## CsBaAuGe4 in P21/m
r2SCAN+rVV10 results
D_calc: 5.93 g/cm^3
cohesive energy: 3.69 eV per atom

## Mn5Si3-type pentatitanium trisilicide
the RPA on formation and cohesion (on PBEsol's orbitals) results
remark: from hcp Ti
ΔE_f^RPA: -0.75 eV per atom
observed: formation enthalpy -579 kJ/mol (hexagonal)

## MgRuH8 in I-4
r2SCAN+rVV10 results
cell volume per atom: 8 A^3/atom

## LiCdCl3 in R-3m
vdW-DF3-opt2 results
net magnetic moment μ: 0.0 μ_B/atom

## Ca6MgCd2 in Immm
r²SCAN results
net magnetic moment μ: 0.0 μ_B/atom

## Rb3Mn2As2F13 in C2/m
r2SCAN+U results
D_calc: 4.00 g/cm^3

## orthorhombic lanthanum chromite, transition: Néel
r2SCAN+U fit to orders, Monte Carlo results
Néel temperature T_N from a fit to the energies of magnetic orderings: 171 K
observed: Néel temperature 295 K

## Lu3Ni2TaO9 in P212121
r2SCAN+U results
D_calc: 9.51 g/cm^3
decomposition energy (negative if stable): 40 meV per atom

## Pa2Ir2In in P4/mbm
r²SCAN results
net magnetic moment μ: 0.0 μ_B/atom

## chromia in Immm
r2SCAN+U results
net magnetic moment μ: 0.0 μ_B/atom

## Pb3O2Te in P21/m
PBE results
D_calc: 8.07 g/cm^3
decomposition energy (negative if stable): 14 meV per atom
cohesive energy: 3.77 eV per atom

## TiI2F2 in Immm, no spin
r2SCAN+D4 results
D_calc: 4.01 g/cm^3

## CaTl3 in Pm-3m
r²SCAN results
D_calc: 9.68 g/cm^3
decomposition energy (negative if stable): -10 meV per atom
DOS at the Fermi level: 0.50 per eV per atom

## La4NiPtSb4 in P21/m, no spin
r²SCAN results
ΔE_f: -1.3 eV per atom

## NbReB in Pmma
r²SCAN results
cell volume per atom: 13 A^3/atom

## PrAcN2 in Pna21
r²SCAN results
remark: 4f moments left out
net magnetic moment μ: 0.0 μ_B/atom

## CaLaMgAg in F-43m
r²SCAN results
net magnetic moment μ: 0.0 μ_B/atom

## MnFeGaO4 in Imma
r²SCAN results
net magnetic moment μ: 0.0 μ_B/atom
observed: MnFeGaO4 (spinel, Fd-3m): saturation moment per atom 0.0786 μB (slowly cooled)

## SbAsTe in Pc
r2SCAN+D4 results
calculated band gap: 0.0 eV

## Hf2Ni2Sn in Ama2
r²SCAN results
ΔE_f: -0.5 eV per atom

## CaC2-type barium carbide
r2SCAN+rVV10 results
cell volume per atom: 23 A^3/atom

## Na3PbF6 in P21/c
HSE06 results
calculated band gap: 1.3 eV

## BaSrMnGaO5 in Cm
r2SCAN+U+rVV10 results
largest site-resolved magnetic moment: 3.30 Bohr magnetons
saturation magnetization: 0.00 T
energetic preference for ferromagnetism over the lowest-lying alternative ordering: -14 meV per magnetic atom

## SrLaNI2 in C2/m
r2SCAN+rVV10 results
net magnetic moment μ: 0.0 μ_B/atom

## Mn2Ni6H5 in R-3m
r²SCAN results
largest site-resolved magnetic moment: 3.39 Bohr magnetons
saturation magnetization: 1.22 T
abs((N_↑ − N_↓)/(N_↑ + N_↓)) at E_F: 0.0 %
energetic preference for ferromagnetism over the lowest-lying alternative ordering: 14 meV per magnetic atom

## EuIr2GeAs in I4mm
r²SCAN results
largest site-resolved magnetic moment: 6.79 Bohr magnetons
saturation magnetization: 0.00 T
abs((N_↑ − N_↓)/(N_↑ + N_↓)) at E_F: 0.0 %
energetic preference for ferromagnetism over the lowest-lying alternative ordering: -12 meV per magnetic atom

## CeIrAl4Si2 in P4/mmm
r²SCAN results
net magnetic moment μ: 0.0 μ_B/atom

## Mn2Ir in I41/amd
r²SCAN results
ΔE_f: -0.4 eV per atom

## Rb3NiO2 in P42/mnm
r²SCAN results
D_calc: 4.01 g/cm^3
decomposition energy (negative if stable): -26 meV per atom
cohesive energy: 3.21 eV per atom

## CaMg2Cu3As3 in R3m
HSE06 results
cell volume per atom: 19 A^3/atom

## Tl4Ba3V4O15 in R-3m
r2SCAN+U results
D_calc: 6.32 g/cm^3
decomposition energy (negative if stable): 2 meV per atom

## BaCr2H6 in Cmmm
r²SCAN results
current spin polarization P (maximized over direction): 0.0 %
largest altermagnetic band splitting: 0.00 eV
mean altermagnetic band splitting: 0.000 eV